crystal & space group & functional & Hill-averaged shear modulus G$_H$ [GPa] & VRH-averaged elastic modulus E [GPa] & highest Gamma-point phonon wavenumber of the calculated cell [cm^-1] & ΔE$_{mix}$ vs. Pna21 AsNbO$_4$ and Pna21 PNbO$_4$ [meV per atom] & polycrystalline Poisson's ratio ν (Hill average) & polycrystalline P-wave velocity [km s⁻¹] \\
\hline
As$_3$PNb$_4$O$_{16}$ & P1, no. 1 & SevenNet-0 (machine-learned potential) & 28.74 & 73.57 & 889.6 & 0.656 & 0.280 & 4.658 \\